Computed values

thermal ALD of Ru on Ru(0001) from Ru(C2H5)Cp(CO)2, then (CH3)2NNH2, doses: 10 Pa for 2 s then 100 Pa for 10 s, with 5 s purges
functional: a mean-field microkinetic model on RPBE//rev-vdW-DF2 (worse than guessing on published processes)
remark: this model missed its lab check; the model has no sink for the precursor's carbon, so any that stays limits growth; no growth of Ru, with solid C favoured; that may be false, as this functional puts deposition too far uphill; not yet steady
net growth per cycle (GPC) of Ru at 100 °C: 0.0074 atoms/nm²
net growth per cycle (GPC) of Ru at 200 °C: 0.00 atoms/nm²
net growth per cycle (GPC) of Ru at 300 °C: 0.00 atoms/nm²

thermal ALD of RuSi on Ru/Si-terminated CsCl-type RuSi(110) from RuCp2, then SiH2Cl2, doses: 10 Pa for 2 s then 100 Pa for 10 s, with 5 s purges
functional: a mean-field microkinetic model on optB88-vdW//rev-vdW-DF2 (worse than guessing on published processes)
remark: this model missed its lab check; growth from the precursor alone may be false; the model has no sink for the precursor's carbon, so any that stays limits growth; some by-products' volatility is assumed; no growth of RuSi, with solid SiC favoured; that may be false, as this functional puts deposition too far uphill
net growth per cycle (GPC) of Ru at 100 °C: 0.00 atoms/nm²
net growth per cycle (GPC) of Si at 100 °C: 0.00 atoms/nm²
net growth per cycle (GPC) of Ru at 200 °C: 0.00 atoms/nm²
net growth per cycle (GPC) of Si at 200 °C: 0.00 atoms/nm²